Calculated properties

Q: What does HISS give for AgNi3Sn3 [Cm]?
A: The calculated bandgap energy is 0.0 eV.

Task: estimate the HSE06 result for Rb₂SbSeCl₅ [No. 107].
Answer: a-axis length 7.296 angstrom, unit-cell parameter c 10.75 angstrom, density 3.187 g/cm³, mean distance to the closest neighbouring atom 2.718 angstrom, minimum first-shell coordination distance d_min of Cl 2.454 angstrom and distance from Cl to its farthest first-shell neighbor 2.457 angstrom

Q: What does r2SCAN+rVV10 give for GeC [P3m1] (-2% biaxial strain in the (0001) plane)?
A: The a-axis length is 2.823 angstrom, the unit-cell parameter c is 10.64 angstrom, the density is 5.746 g/cm³, the mean distance to the closest neighbouring atom is 1.857 angstrom, the minimum first-shell coordination distance d_min of C is 1.695 angstrom and the distance from C to its farthest first-shell neighbor is 1.977 angstrom.

Q: What does r2SCAN+rVV10 give for LaMnSbO₆ [No. 149]?
A: The m_h* (harmonic average over directions) is 2.769 m₀, the G_Hill is 61.17 GPa, the VRH Young's modulus is 162.2 GPa, the c11 is 278.3 GPa, the c12 is 135.3 GPa and the c13 is 104.2 GPa.

Task: estimate the r2SCAN+rVV10 result for TaW4Ru4 [I4/mmm].
Answer: formation energy per atom 0.1 eV atom⁻¹

Task: estimate the r2SCAN result for LuTaO₄ [No. 36].
Answer: G_Hill 72.90 GPa, VRH Young's modulus 182.0 GPa, Hill-averaged Poisson ratio 0.248, polycrystalline longitudinal sound velocity 4.945 km/s and isotropic aggregate V_S 2.862 km/s

Task: estimate the r2SCAN+rVV10 result for Mn₂CoSi [No. 216].
Answer: electronic DOS in a window of about ±0.2 eV centered on the Fermi energy 0.823 states/eV per atom, Fermi-surface average of v_F 3.084 10⁵ m/s, spin polarization near the Fermi level -55.20 % and highest spin magnetic moment among all atomic sites 3.587 μB

Q: What does rVV10 give for VNi2Te6 [C2/m] (at 6 GPa)?
A: The electronic DOS in a window of about ±0.2 eV centered on the Fermi energy is 0.684 states/eV per atom, the spin polarization near the Fermi level is 20.43 % and the highest spin magnetic moment among all atomic sites is 1.450 μB.